SrAlTaO5 in C2/c, monoclinic | DFT-HSE06 | calculated band gap: 5.6 eV
Lu4O5S in P2/m, monoclinic | DFT-PBE | net magnetic moment: 0.0 μB per atom
PaAl3 in Pm-3m, cubic | isotropic Eliashberg theory in PBEsol | superconducting temperature by isotropic Eliashberg theory: 0.0 K
U2Si in Cmcm, orthorhombic, no spin | DFT-r2SCAN | density: 14.44 g/cm³ | cohesive energy: 5.42 eV/atom | states at Fermi level: 1.942 per eV per atom
NiMnTe in F-43m, cubic | DFT-r2SCAN | density: 7.45 g/cm³ | cohesive energy: 3.71 eV/atom | states at Fermi level: 0.03 per eV per atom
Li11BiO8 in Cm, monoclinic, no spin | DFT-r2SCAN | density: 3.83 g/cm³ | cohesive energy: 3.96 eV/atom
La2MgCoO6 in P2_1/c, monoclinic | r²SCAN+U | density: 6.33 g/cm³ | energy above competing phases: 61 meV/atom
NaIn5Se5S3 in R3m, rhombohedral | r²SCAN+rVV10 | shear modulus: 13 GPa | Young's modulus: 37 GPa
CsN5 in I4cm | DFT-HSE06 | volume: 19 Å³ per atom
ZrSe2I2 in C2/m, monoclinic | G0W0 from r²SCAN (with r²SCAN's spin-orbit coupling added) | calculated least direct gap by G0W0 with spin-orbit coupling: 2.21 eV | calculated excess of the least direct gap over the band gap by G0W0 with spin-orbit coupling: 0.05 eV
Cs2NiSnCl6 in P-6m2, hexagonal | r²SCAN+rVV10 | density: 3.78 g/cm³ | energy above competing phases: 34 meV/atom | cohesive energy: 3.46 eV/atom
Ca2CoFeO5 in Pmc2_1, orthorhombic | a study of an altermagnet's splitting in HSE06 (with r²SCAN's k-mesh correction) (remark: from a coarse k-mesh) | mean altermagnetic splitting in HSE06: 0.016 eV
Pd4Al in I4/m, tetragonal | DFT-PBE | bulk modulus: 167 GPa
PdCuSn in P6_3/mmc, hexagonal | DFT-r2SCAN | density: 10.04 g/cm³ | energy above competing phases: 151 meV/atom | cohesive energy: 3.94 eV/atom | states at Fermi level: 0.32 per eV per atom
Ti2GeC MAX phase in P63/mmc | DFT-r2SCAN | density: 5.63 g/cm³ | energy above competing phases: -3 meV/atom | cohesive energy: 6.10 eV/atom | states at Fermi level: 0.39 per eV per atom [observed: density 5.68 g/cm³ (theoretical density from lattice parameters)]
K2Zr2O5 in C2/c, monoclinic | DFT-r2SCAN | net magnetic moment: 0.0 μB per atom
CoMnRh2O6 in R3, rhombohedral | r²SCAN+U | largest atomic moment: 3.24 μB | magnetisation: 0.68 T | lead of parallel spins over the best other order: 24 meV per magnetic atom
TlScO2 in R-3m | DFT-r2SCAN | net magnetic moment: 0.0 μB per atom
CuInF6 in P312, trigonal | DFT-r2SCAN | formation energy: -2.2 eV per atom
MoH in F-43m, cubic | DFT-r2SCAN | volume: 9 Å³ per atom
BaCd(SO4)2 in C2, monoclinic | DFT-HSE06 | formation energy: -1.9 eV per atom
LaNi2Si in R-3m, rhombohedral | DFT-PBE | density: 6.69 g/cm³ | cohesive energy: 5.23 eV/atom | states at Fermi level: 0.66 per eV per atom
CeTi2O6 in C2/c, monoclinic | DFT-r2SCAN | density: 5.20 g/cm³ | energy above competing phases: 40 meV/atom | cohesive energy: 6.79 eV/atom
LaRe4B4 in P4_2/n, tetragonal | DFT-r2SCAN | net magnetic moment: 0.0 μB per atom
GdPtHg in P-62m | DFT-r2SCAN | largest atomic moment: 7.13 μB | magnetisation: 1.32 T | size of the spin polarisation at Fermi level: 19 % | lead of parallel spins over the best other order: 14 meV per magnetic atom
Ba3Ni2O4(PO4)2 in P-3m1, trigonal | r²SCAN+U | calculated band gap: 0.0 eV
BaSn(SO4)2 in P-3, trigonal, no spin | DFT-PBE | formation energy: -1.8 eV per atom
EuZrS3 in Pnma, orthorhombic | DFT-r2SCAN | density: 4.91 g/cm³ | energy above competing phases: -16 meV/atom | cohesive energy: 5.44 eV/atom
Cs2Ni3Tl2In5 in P6/mmm, hexagonal, no spin | DFT-r2SCAN | formation energy: -0.2 eV per atom
CdBeSiO4 in I-4, tetragonal | DFT-r2SCAN | volume: 12 Å³ per atom
ordered Na0.5Li0.5GaS2 in I-4, tetragonal | DFT-HSE06 | calculated band gap: 4.1 eV
LiAg2Se2 in P-3m1, trigonal | DFT-r2SCAN | volume: 21 Å³ per atom